compound, system, method, contribution of chlorine 3p atomic orbitals to the molecular orbital holding the excess electron in the dissociated anion [%], RMS radius of the excess-electron orbital in the fragmented anion [Å]
gaseous NCl2, name: nitrogen dichloride, ωB97M-V//ωB97X-D3(BJ), 98, 1.3